Computed values

## Zn2GaO2N [Cmc21, No. 36]
DFT-HSE06 results
net magnetic moment μ: 0.0 μB/atom

## fluorite-type nickel disilicide, spin-orbit: if heavy
isotropic Eliashberg theory in r2SCAN results
T_c from the isotropic Eliashberg equations using r2SCAN with any SOC correction applied: 0.0 K

## ZrSnSi2Se6 [P312, No. 149]
r2SCAN+rVV10 results
net magnetic moment μ: 0.0 μB/atom

## Ti2MoSi2N6(0001) surface [P63/mmc, No. 194]
DFT-r2SCAN results
E_surf: 0.1 J m⁻²

## Hg5SeS4 [P3m1, No. 156]
r2SCAN+rVV10 results
formation energy from the elements: -0.2 eV atom⁻¹

## CuMg2InTe4 [I-42m, No. 121]
DD-r2SCANH with spin-orbit coupling results
calculated band gap: 1.8 eV

## Ruddlesden–Popper Sr3V2O7
r2SCAN+U results
modulus of rigidity (G): 77 GPa
elastic modulus: 197 GPa

## Zr5Al4 [P63/mcm, No. 193]
r2SCAN, for the best-conducting or the mean polarisation results
remark: above a zero of ε1 at 1.29 eV that is too damped to count
lowest plasmon energy (best-conducting or mean polarization): 16.02 eV

## Ni2GaO4 [Fd-3m, No. 227]
DFT-r2SCAN results
formation energy from the elements: -1.5 eV atom⁻¹

## CsSbAs [I-4, No. 82]
r2SCAN+rVV10 results
ρ: 4.27 g/cm³
formation energy with respect to competing phases: 46 meV per atom
E_coh per atom: 2.65 eV atom⁻¹

## LaCo2Ga [Pmma]
Meep, on r2SCAN results
contrast for dense lines and spaces on the mask: 93.4 %
mask ΔBF between two pitches: 11.7 nm

## HfB2O5 [I41/amd]
DFT-r2SCAN results
formation energy from the elements: -3.0 eV atom⁻¹

## GaAlGeSiAs2 [P3m1, No. 156]
r2SCAN+rVV10 results
formation energy from the elements: -0.3 eV atom⁻¹

## Hf2TiPt2AuZn3(130) surface [Cmcm, No. 63]
DFT-PBEsol results
E_surf: 1.7 J m⁻²

## Na2PdAu3 [R-3m]
DFT-r2SCAN results
spectral width of the hyperbolic region: 0.00 eV
C* value in CIELAB colour space: 1
CIELAB lightness: 80
color coordinate a*: 0.00
b* component in CIE L*a*b* color space: -1
lowest plasma energy ħω_p over all polarisations: 4.22 eV

## silicon telluride (Si2Te3) [Cm, No. 8]
DFT-HSE06 results
calculated band gap: 2.7 eV
measured: Si2Te3 (hexagonal, P-31c): band gap 1.89 eV